Computed values

P$_6$Sn$_2$Sr$_5$ (Pbam), at 600 K
functional: r2SCAN+rVV10
cubic forces at classical thermal displacements percent of harmonic: 27
four phonon percent of heat carrying phonons scattering: 11
tunnelling percent of conductivity: 13

CuInSTe (Cc)
functional: r2SCAN with spin–orbit coupling
remark: The undoped crystal's own electrons and holes change the coefficient by 10 μV/K or more up to 10¹⁸ per cm³ at 600 K and up to 10¹⁹ at 900 K, and the second set's often at heavier doping and lower temperature too. Those values, of which some even have their sign reversed, hang on the gap, and on giving electrons and holes the same relaxation time. r2SCAN usually makes a gap too narrow. HSE06 gives these bands a gap of 1.00 eV
undoped conductivity over relaxation time (third, 300 K): 0.00026 ×10¹⁸ per Ω m s
undoped conductivity over relaxation time (third, 600 K): 0.050 ×10¹⁸ per Ω m s
undoped conductivity over relaxation time (third, 900 K): 0.36 ×10¹⁸ per Ω m s

B$_2$Ga$_2$O$_7$Sr (Cmcm), at 300 K
functional: r²SCAN
cubic forces at classical thermal displacements percent of harmonic: 14
four phonon percent of heat carrying phonons scattering: 26
tunnelling percent of conductivity: 15

AsSe$_3$Te (P2$_1$/m)
functional: r2SCAN with spin–orbit coupling
remark: The undoped crystal's own electrons and holes change the coefficient by 10 μV/K or more up to 10²¹ per cm³ at 300 K, up to 10²¹ at 600 K and up to 10²¹ at 900 K, and the second set's often at heavier doping and lower temperature too. Those values, of which some even have their sign reversed, hang on the overlap, and on giving electrons and holes the same relaxation time. r2SCAN can close a real gap. HSE06 gives these bands no gap
undoped Seebeck coefficient (best conducting, 300 K): 5 μV/K
undoped Seebeck coefficient (best conducting, 600 K): 5 μV/K
undoped Seebeck coefficient (best conducting, 900 K): 3 μV/K
undoped Seebeck coefficient (second, 300 K): -4 μV/K
undoped Seebeck coefficient (second, 600 K): -4 μV/K
undoped Seebeck coefficient (second, 900 K): -1 μV/K

Ca$_3$CoO$_6$Zn (C2/c)
functional: r2SCAN+U
rms displacement at 298 K (Ca, a): 0.075 Å
rms displacement at 298 K (Ca, b): 0.074 Å
rms displacement at 298 K (Ca, c): 0.075 Å
rms displacement at 298 K (Zn, a): 0.071 Å
rms displacement at 298 K (Zn, b): 0.089 Å
rms displacement at 298 K (Zn, c): 0.083 Å

triclinic MnC6H2O4N2·2H2O (P-1)
functional: r2SCAN+rVV10 and HSE06
strongest infrared line: 3380 cm-1
strongest infrared line's intensity: 4762 km/mol
total infrared intensity: 16019 km/mol
highest polar longitudinal frequency: 3443 cm-1

Te$_4$TiZr (P2/m)
functional: r²SCAN
resistivity rise at 300 K: 0.35 % per K
resistivity at 77 K: 30 μΩ cm
resistivity of 8nm wire along best of three axes at 300 K: 140 μΩ cm
current weighted mean free path at 300 K: 4.2 nm
Drude lifetime at 300 K: 9.4 fs
electronic thermal conductivity by Wiedemann Franz at 300 K: 4.8 W/(m K)

X2-scandium oxyorthosilicate, at 600 K
functional: r²SCAN
lattice thermal conductivity (a): 2.7 W/(m K)
lattice thermal conductivity (b): 2.3 W/(m K)
lattice thermal conductivity (c): 2.4 W/(m K)

ZnMnTeO6 (P-31c), at 300 K
functional: r2SCAN+U
frequency below which heat is carried in 100 nm grains (50%): 95 cm-1
frequency below which heat is carried in 100 nm grains (90%): 343 cm-1

Sr4BiAsO (I4mm)
functional: r2SCAN+rVV10 and r2SCAN
strongest infrared line: 320 cm-1
strongest infrared line's intensity: 1336 km/mol
total infrared intensity: 3031 km/mol
highest polar longitudinal frequency: 356 cm-1

Rb2Al2Sb2O7 (P-3m1), at 600 K
functional: r²SCAN
lattice thermal conductivity: 1.6 W/(m K)
isotopically pure lattice thermal conductivity: 1.6 W/(m K)
lattice thermal conductivity in 100 nm grains: 1.4 W/(m K)
lattice thermal diffusivity: 0.74 mm²/s
isochoric heat capacity: 2.10 MJ/(m³ K)
heat capacity weighted anharmonic linewidth percent of frequency: 6.3

LaPtGe (I41md)
functional: r²SCAN
mean linear thermal expansion (100 K): 7.6 ppm/K
mean linear thermal expansion (200 K): 9.2 ppm/K
mean linear thermal expansion (300 K): 9.6 ppm/K
mean linear thermal expansion (400 K): 9.8 ppm/K
mean linear thermal expansion (500 K): 9.9 ppm/K
mean linear thermal expansion (700 K): 10.0 ppm/K

AlBa$_3$FO$_4$ (Pnma)
functional: r²SCAN
electron Frohlich coupling: 3.81
electron polaron binding: 187 meV
electron polaron mass: 2.1 m_e
hole Frohlich coupling: 8.69
mean longitudinal polar phonon: 46 meV

strontium pyrotantalate (Fd$\bar{3}$m), electrons
functional: r2SCAN with spin–orbit coupling
highest power factor over relaxation time (300 K): 8.6 ×10¹⁰ W/(m K² s)
highest power factor over relaxation time (600 K): 18 ×10¹⁰ W/(m K² s)
highest power factor over relaxation time (900 K): 20 ×10¹⁰ W/(m K² s)

Sr3CuMnO6 (C2/c)
functional: r2SCAN+U and HSE06
highest polar longitudinal frequency: 638 cm-1

Cu$_4$HfSe$_4$ (I$\bar{4}$2m), at 300 K
functional: r²SCAN
lattice thermal conductivity within one 100 nm grain (a): 1.5 W/(m K)
lattice thermal conductivity within one 100 nm grain (b): 1.5 W/(m K)
lattice thermal conductivity within one 100 nm grain (c): 1.1 W/(m K)

PPrS$_4$ (I4$_1$/acd), at 600 K
functional: r²SCAN
lattice thermal conductivity: 1.2 W/(m K)
isotopically pure lattice thermal conductivity: 1.2 W/(m K)
lattice thermal conductivity in 100 nm grains: 0.87 W/(m K)
lattice thermal diffusivity: 0.74 mm²/s
isochoric heat capacity: 1.61 MJ/(m³ K)
heat capacity weighted anharmonic linewidth percent of frequency: 4.9

AgInTe$_3$Zn (Cm), electrons
functional: r2SCAN with spin–orbit coupling
remark: The undoped crystal's own electrons and holes change the coefficient by 10 μV/K or more up to 10¹⁸ per cm³ at 900 K, and the second set's often at heavier doping and lower temperature too. Those values hang on the gap, and on giving electrons and holes the same relaxation time. r2SCAN usually makes a gap too narrow. HSE06 gives these bands a gap of 0.87 eV
highest power factor over relaxation time (with a coefficient of at least 100 microvolt per K, 300 K): 1.0 ×10¹⁰ W/(m K² s)
highest power factor over relaxation time (with a coefficient of at least 100 microvolt per K, 600 K): 4.2 ×10¹⁰ W/(m K² s)

BaWTeO5F2 (P21/c)
functional: r²SCAN
rms displacement at 298 K (Te, a): 0.094 Å
rms displacement at 298 K (Te, b): 0.100 Å
rms displacement at 298 K (Te, c): 0.082 Å
rms displacement at 298 K (O, a): 0.122 Å
rms displacement at 298 K (O, b): 0.129 Å
rms displacement at 298 K (O, c): 0.112 Å

Ca$_3$S$_2$Te (P$\bar{3}$m1)
functional: r2SCAN with spin–orbit coupling
undoped conductivity over relaxation time (a, 900 K): 0.0026 ×10¹⁸ per Ω m s
undoped conductivity over relaxation time (c, 900 K): 0.0014 ×10¹⁸ per Ω m s

hexagonal barium monoaluminate (P6$_3$)
functional: r²SCAN
rms displacement along one axis at 298 K (Ba): 0.096 Å
rms displacement along one axis at 298 K (Al): 0.077 Å
rms displacement along one axis at 298 K (O): 0.117 Å

Br$_2$F$_{10}$Ge (P2$_1$/c), electrons
functional: r2SCAN with spin–orbit coupling
Seebeck coefficient at 300 K (doping 1e+18 per cm³): -602 μV/K
Seebeck coefficient at 300 K (doping 1e+19 per cm³): -404 μV/K
Seebeck coefficient at 300 K (doping 1e+20 per cm³): -212 μV/K
Seebeck coefficient at 300 K (doping 1e+21 per cm³): -66 μV/K

sodium disilicate (P2$_1$/c), at 300 K
functional: r²SCAN
lattice thermal conductivity: 3.8 W/(m K)
isotopically pure lattice thermal conductivity: 3.8 W/(m K)
lattice thermal conductivity in 100 nm grains: 2.9 W/(m K)
lattice thermal diffusivity: 1.7 mm²/s
isochoric heat capacity: 2.18 MJ/(m³ K)
heat capacity weighted anharmonic linewidth percent of frequency: 2.6

cerium phosphide (Fm$\bar{3}$m)
functional: r2SCAN+rVV10
energy of formation: -1.74 eV per atom